{"formula": "LaHg2", "sg": "P6/mmm", "case": "(11-20) surface, 12.5 Å film", "xc": "DFT-LDA", "DOS near EF (about ±0.2 eV) [states/eV per atom]": 0.800}
{"formula": "HfTa3(010) surface", "sg": "Cmmm", "case": "9.5 Å film", "xc": "DFT (PBEsol)", "DOS near EF (about ±0.2 eV) [states/eV per atom]": 1.542}
{"formula": "Ni3In2Sb2", "sg": "Cm", "case": "(010) surface, 10.2 Å film", "xc": "DFT-LDA", "DOS near EF (about ±0.2 eV) [states/eV per atom]": 0.601}
{"formula": "CuO", "case": "film with its surfaces parallel to the (101) planes, about 10 Å thick, with Se for the outermost O", "xc": "DFT (PBE)", "DOS near EF (about ±0.2 eV) [states/eV per atom]": 0.502}